* C substituting for Si at the Σ5 (210)[001] symmetric tilt grain boundary in diamond-cubic Si, substituting for Si 0.8 Å from the boundary plane, charge 0, one solute atom per 0.99 nm²: r²SCAN (remark: not checked against measurements) segregation energy from a substitutional site in bulk Si (negative if bound) -0.22 eV